With HSEsol, we obtain for an atomically thin sheet of Sc2Sb4Te9 an ionization potential of 5.25 eV.

With hybrid DFT (HSE06), we obtain for an atomically thin sheet of CrPSe4 (isotropic in-plane strain of +6%) an ionization potential of 6.31 eV.

With DFT-PBE, we obtain for an atomically thin sheet of ordered As2S1.5Se1.5 (isotropic in-plane strain of -1%) (remark: doubtful) an ionization potential of 5.16 eV.

With DFT (LDA), we obtain for an atomically thin sheet of In5GaSe6 (remark: doubtful) an ionization potential of 6.12 eV.

Calculations on an atomically thin sheet of SnZnTe2 (isotropic in-plane strain of +1.5%) with DFT-PBE (remark: doubtful) yield an ionization potential of 5.70 eV.

With DFT (r2SCAN), we obtain for a sheet of TiSnS4 (+3% biaxial strain in its plane) an ionization potential of 6.93 eV.

Calculations on a sheet of In2SeS with DFT-PBE (remark: doubtful) yield an ionization potential of 6.23 eV.

Calculations on an atomically thin sheet of InSe (+1% uniaxial strain along the shortest lattice vector) with DFT-PBEsol yield an ionization potential of 5.41 eV.

Calculations on an atomically thin sheet of In2Se3 with MS2 yield an ionization potential of 6.44 eV.

Calculations on a sheet of PdTe2 (+1% biaxial strain in its plane) with DFT-PBEsol yield an ionization potential of 5.21 eV.

With DFT (LDA), we obtain for an atomically thin sheet of GeBiSbTe4 an ionization potential of 5.27 eV.

With DFT-PBE, we obtain for an atomically thin sheet of MnI2 an ionization potential of 5.47 eV.

With DFT-PBE, we obtain for an atomically thin sheet of ordered W0.5Mo0.5Te2 (isotropic in-plane strain of -1.2%) an ionization potential of 4.76 eV.

Calculations on an atomically thin sheet of GeCrTe3 with DFT-PBEsol yield an ionization potential of 4.87 eV.

Calculations on an atomically thin sheet of ordered Sn0.5Ge0.5SSe with RPBE (remark: doubtful) yield an ionization potential of 5.50 eV.

Calculations on an atomically thin sheet of As2SeS2 with hybrid DFT (HSE06) yield an ionization potential of 6.35 eV.

With DFT (r2SCAN), we obtain for an atomically thin sheet of ordered W0.5Mo0.5Se1.5Te0.5 (uniaxially strained in-plane by -0.75%, normal to a shortest lattice vector) (remark: doubtful) an ionization potential of 5.47 eV.

Calculations on an atomically thin sheet of ordered MoSe0.5Te1.5 (uniaxially strained in-plane by +1%, normal to a shortest lattice vector, remaining dimensions unchanged) with DFT-PBEsol (remark: doubtful) yield an ionization potential of 4.90 eV.

With HSE06@PBE, we obtain for an atomically thin sheet of WTe2 (isotropic in-plane strain of +2%) an ionization potential of 4.83 eV.

Calculations on an atomically thin sheet of PtS2 (fixed PtSe2 cell) with DFT-PBE yield an ionization potential of 6.22 eV.

With DFT-PBEsol, we obtain for a sheet of GeSe (-1% biaxial strain in its plane) an ionization potential of 4.10 eV.

With DFT-PBEsol, we obtain for an atomically thin sheet of GeBi2Te4 (isotropic in-plane strain of -0.5%) (remark: doubtful) an ionization potential of 4.59 eV.

Calculations on an atomically thin sheet of ordered W0.25Mo0.75O3 with DFT-PBEsol (remark: doubtful) yield an ionization potential of 8.12 eV.

With DFT (r2SCAN), we obtain for a sheet of Sn2S3Se (remark: doubtful) an ionization potential of 6.61 eV.